Calculated properties

Y2Pt4Ga3Ge [P-4m2, tetragonal]; DFT-r2SCAN; resistivity times mean free path along worst axis: 84.7 ×10⁻¹⁶ Ω m²
Na4AgCl5 [Immm, orthorhombic]; r2SCAN shifted to the HSE06 gap; refractive index at 589 nm (along a): 1.68; refractive index at 589 nm (along b): 1.70; refractive index at 589 nm (along c): 1.68